DFT results

Q: What does r²SCAN+rVV10//rev-vdW-DF2 give for the elementary step Mo((CH₃)₃CN)2(N(CH₃)₂)2(ads) → Mo((CH₃)₃CN)2(N(CH₃)₂)(ads) + N(CH₃)₂(ads) on CO-precovered Mo(110) (9.1 CO nm⁻²) (1.75 nm² cell) (remark: the same calculation in rev-vdW-DF2 missed its lab check on clean surfaces' barriers)?
A: The activation energy from the adsorbed reactant is 0.03 eV.

Task: estimate the DFT-r2SCAN result for a Ga atom (bonded to 4 O; 3.17 Å from the defect) at an O vacancy with two H 2.2 and 4.7 Å away (charge +2; as one H on metal and a hydroxyl; the missing O was bonded to 2 In, 1 Ga and 1 Zn; the metals nearest to the vacant site are Zn at 2.0 Å, Ga at 2.1 Å, In at 2.5 Å, In at 2.9 Å and Ga at 3.2 Å) in a-InGaZnO (In:Ga:Zn = 1:2:1) (remark: not checked against measurements; a learned potential made the glass; without the cell's charged background, about 0.2 eV higher per unit of positive charge; with the core hole its sign may differ).
Answer: initial-state ΔBE(Ga 1s) vs. the Ga mean in the defect-free film 0.20 eV and change in the atom's initial-state Ga 1s binding energy on introducing the defect 0.18 eV